DFT results

melt-quenched amorphous GeTeS (atomic ratio Ge:Te:S = 20:58:22); r²SCAN+rVV10 (remark: a learned potential made the glass; this method failed its lab check; its conductivities tend to be low); Allen-Feldman thermal conductivity (100 K) 0.118 W/(m K); Allen-Feldman thermal conductivity (150 K) 0.123 W/(m K); Allen-Feldman thermal conductivity (200 K) 0.125 W/(m K); Allen-Feldman thermal conductivity (250 K) 0.126 W/(m K); Allen-Feldman thermal conductivity (400 K) 0.127 W/(m K); Allen-Feldman thermal conductivity (500 K) 0.128 W/(m K)
amorphous Hf82Sc12Si6 oxynitride with 30% N; r²SCAN+rVV10 (remark: a learned potential made the glass; this method failed its lab check; its conductivities tend to be low); Allen-Feldman thermal conductivity (600 K) 0.940 W/(m K)
melt-quenched amorphous In–Si–O (34.4 at.% In, 4.7 at.% Si and 60.9 at.% O); r²SCAN+rVV10 (remark: a learned potential made the glass; this method failed its lab check; its conductivities tend to be low); Allen-Feldman thermal conductivity (600 K) 0.792 W/(m K)
amorphous Si40Y32Al28 oxynitride with 13% N; r²SCAN+rVV10 (remark: a learned potential made the glass; this method failed its lab check; its conductivities tend to be low); Allen-Feldman thermal conductivity (600 K) 1.04 W/(m K)
melt-quenched amorphous Si–Al–Sr–O (16.2 at.% Si, 13.1 at.% Al, 9.3 at.% Sr and 61.4 at.% O); r²SCAN+rVV10 (remark: a learned potential made the glass; this method failed its lab check; its conductivities tend to be low); Allen-Feldman thermal conductivity (100 K) 0.390 W/(m K); Allen-Feldman thermal conductivity (150 K) 0.531 W/(m K); Allen-Feldman thermal conductivity (200 K) 0.629 W/(m K); Allen-Feldman thermal conductivity (250 K) 0.699 W/(m K); Allen-Feldman thermal conductivity (400 K) 0.823 W/(m K); Allen-Feldman thermal conductivity (500 K) 0.866 W/(m K)
melt-quenched amorphous Hf–La–O (20.5 at.% Hf, 15.4 at.% La and 64.1 at.% O); r²SCAN+rVV10 (remark: a learned potential made the glass; this method failed its lab check; its conductivities tend to be low); Allen-Feldman thermal conductivity (600 K) 0.884 W/(m K)
melt-quenched amorphous AsTeSe (atomic ratio As:Te:Se = 37:29:34); r²SCAN+rVV10 (remark: a learned potential made the glass; this method failed its lab check; its conductivities tend to be low); Allen-Feldman thermal conductivity (600 K) 0.136 W/(m K)
melt-quenched amorphous Zn–Sn–O (32.7 at.% Zn, 11.5 at.% Sn and 55.8 at.% O); r²SCAN+rVV10 (remark: a learned potential made the glass; this method failed its lab check; its conductivities tend to be low); Allen-Feldman thermal conductivity (100 K) 0.467 W/(m K); Allen-Feldman thermal conductivity (150 K) 0.608 W/(m K); Allen-Feldman thermal conductivity (200 K) 0.704 W/(m K); Allen-Feldman thermal conductivity (250 K) 0.769 W/(m K); Allen-Feldman thermal conductivity (400 K) 0.868 W/(m K); Allen-Feldman thermal conductivity (500 K) 0.896 W/(m K)
melt-quenched amorphous Hf–Sc–O (22.7 at.% Hf, 12.8 at.% Sc and 64.5 at.% O); r²SCAN+rVV10 (remark: a learned potential made the glass; this method failed its lab check; its conductivities tend to be low); Allen-Feldman thermal conductivity (100 K) 0.414 W/(m K); Allen-Feldman thermal conductivity (150 K) 0.589 W/(m K); Allen-Feldman thermal conductivity (200 K) 0.720 W/(m K); Allen-Feldman thermal conductivity (250 K) 0.814 W/(m K); Allen-Feldman thermal conductivity (400 K) 0.963 W/(m K); Allen-Feldman thermal conductivity (500 K) 1.01 W/(m K)
melt-quenched amorphous Ta–Te–O (15.7 at.% Ta, 15.1 at.% Te and 69.3 at.% O); r²SCAN+rVV10 (remark: a learned potential made the glass; this method failed its lab check; its conductivities tend to be low); Allen-Feldman thermal conductivity (600 K) 0.665 W/(m K)
amorphous Al59Sr31Si10 oxide; r²SCAN+rVV10 (remark: a learned potential made the glass; this method failed its lab check; its conductivities tend to be low); Allen-Feldman thermal conductivity (600 K) 0.965 W/(m K)
melt-quenched amorphous Zn–Si–W–O (22.8 at.% Zn, 11.8 at.% Si, 4.7 at.% W and 60.6 at.% O); r²SCAN+rVV10 (remark: a learned potential made the glass; this method failed its lab check; its conductivities tend to be low); Allen-Feldman thermal conductivity (100 K) 0.361 W/(m K); Allen-Feldman thermal conductivity (150 K) 0.459 W/(m K); Allen-Feldman thermal conductivity (200 K) 0.521 W/(m K); Allen-Feldman thermal conductivity (250 K) 0.563 W/(m K); Allen-Feldman thermal conductivity (400 K) 0.636 W/(m K); Allen-Feldman thermal conductivity (500 K) 0.662 W/(m K)
amorphous Ga61Si24In8Zn7 oxide; r²SCAN+rVV10 (remark: a learned potential made the glass; this method failed its lab check; its conductivities tend to be low); Allen-Feldman thermal conductivity (100 K) 0.409 W/(m K); Allen-Feldman thermal conductivity (150 K) 0.533 W/(m K); Allen-Feldman thermal conductivity (200 K) 0.612 W/(m K); Allen-Feldman thermal conductivity (250 K) 0.665 W/(m K); Allen-Feldman thermal conductivity (400 K) 0.752 W/(m K); Allen-Feldman thermal conductivity (500 K) 0.780 W/(m K)
amorphous La29Hf26Al24Zr21 oxynitride with 6% N; r²SCAN+rVV10 (remark: a learned potential made the glass; this method failed its lab check; its conductivities tend to be low); Allen-Feldman thermal conductivity (600 K) 0.924 W/(m K)
melt-quenched amorphous Si–Al–P–O (16.7 at.% Si, 10.9 at.% Al, 6.5 at.% P and 65.9 at.% O); r²SCAN+rVV10 (remark: a learned potential made the glass; this method failed its lab check; its conductivities tend to be low); Allen-Feldman thermal conductivity (100 K) 0.443 W/(m K); Allen-Feldman thermal conductivity (150 K) 0.614 W/(m K); Allen-Feldman thermal conductivity (200 K) 0.733 W/(m K); Allen-Feldman thermal conductivity (250 K) 0.820 W/(m K); Allen-Feldman thermal conductivity (400 K) 0.975 W/(m K); Allen-Feldman thermal conductivity (500 K) 1.03 W/(m K)
melt-quenched amorphous Sn–Si–Zn–O (24.5 at.% Sn, 5.6 at.% Si, 4.9 at.% Zn and 65 at.% O); r²SCAN+rVV10 (remark: a learned potential made the glass; this method failed its lab check; its conductivities tend to be low); Allen-Feldman thermal conductivity (600 K) 0.825 W/(m K)
melt-quenched amorphous Hf–Lu–O (25.5 at.% Hf, 9.4 at.% Lu and 65.1 at.% O); r²SCAN+rVV10 (remark: a learned potential made the glass; this method failed its lab check; its conductivities tend to be low); Allen-Feldman thermal conductivity (600 K) 0.924 W/(m K)
melt-quenched amorphous Al–Ta–Hf–O (12.4 at.% Al, 11.7 at.% Ta, 9.4 at.% Hf and 66.6 at.% O); r²SCAN+rVV10 (remark: a learned potential made the glass; this method failed its lab check; its conductivities tend to be low); Allen-Feldman thermal conductivity (100 K) 0.364 W/(m K); Allen-Feldman thermal conductivity (150 K) 0.513 W/(m K); Allen-Feldman thermal conductivity (200 K) 0.627 W/(m K); Allen-Feldman thermal conductivity (250 K) 0.713 W/(m K); Allen-Feldman thermal conductivity (400 K) 0.862 W/(m K); Allen-Feldman thermal conductivity (500 K) 0.911 W/(m K)
melt-quenched amorphous Si–Y–Al–O (25.2 at.% Si, 6.3 at.% Y, 3.5 at.% Al and 65 at.% O); r²SCAN+rVV10 (remark: a learned potential made the glass; this method failed its lab check; its conductivities tend to be low); Allen-Feldman thermal conductivity (100 K) 0.408 W/(m K); Allen-Feldman thermal conductivity (150 K) 0.558 W/(m K); Allen-Feldman thermal conductivity (200 K) 0.663 W/(m K); Allen-Feldman thermal conductivity (250 K) 0.739 W/(m K); Allen-Feldman thermal conductivity (400 K) 0.878 W/(m K); Allen-Feldman thermal conductivity (500 K) 0.929 W/(m K)
melt-quenched amorphous Hf–Si–Zr–O (22.3 at.% Hf, 9 at.% Si, 2 at.% Zr and 66.7 at.% O); r²SCAN+rVV10 (remark: a learned potential made the glass; this method failed its lab check; its conductivities tend to be low); Allen-Feldman thermal conductivity (100 K) 0.341 W/(m K); Allen-Feldman thermal conductivity (150 K) 0.463 W/(m K); Allen-Feldman thermal conductivity (200 K) 0.558 W/(m K); Allen-Feldman thermal conductivity (250 K) 0.628 W/(m K); Allen-Feldman thermal conductivity (400 K) 0.749 W/(m K); Allen-Feldman thermal conductivity (500 K) 0.789 W/(m K)
amorphous Hf49Ti29Al22 oxide; r²SCAN+rVV10 (remark: a learned potential made the glass; this method failed its lab check; its conductivities tend to be low); Allen-Feldman thermal conductivity (600 K) 1.09 W/(m K)
amorphous As22Ge15Te63; r²SCAN+rVV10 (remark: a learned potential made the glass; this method failed its lab check; its conductivities tend to be low); Allen-Feldman thermal conductivity (100 K) 0.122 W/(m K); Allen-Feldman thermal conductivity (150 K) 0.126 W/(m K); Allen-Feldman thermal conductivity (200 K) 0.128 W/(m K); Allen-Feldman thermal conductivity (250 K) 0.128 W/(m K); Allen-Feldman thermal conductivity (400 K) 0.129 W/(m K); Allen-Feldman thermal conductivity (500 K) 0.130 W/(m K)
melt-quenched amorphous Bi–Nb–Ti–O (20.1 at.% Bi, 12.1 at.% Nb, 2.4 at.% Ti and 65.3 at.% O); r²SCAN+rVV10 (remark: a learned potential made the glass; this method failed its lab check; its conductivities tend to be low); Allen-Feldman thermal conductivity (600 K) 0.698 W/(m K)
melt-quenched amorphous GeSiTeSe (atomic ratio Ge:Si:Te:Se = 29:21:42:8); r²SCAN+rVV10 (remark: a learned potential made the glass; this method failed its lab check; its conductivities tend to be low); Allen-Feldman thermal conductivity (100 K) 0.129 W/(m K); Allen-Feldman thermal conductivity (150 K) 0.136 W/(m K); Allen-Feldman thermal conductivity (200 K) 0.139 W/(m K); Allen-Feldman thermal conductivity (250 K) 0.140 W/(m K); Allen-Feldman thermal conductivity (400 K) 0.142 W/(m K); Allen-Feldman thermal conductivity (500 K) 0.142 W/(m K)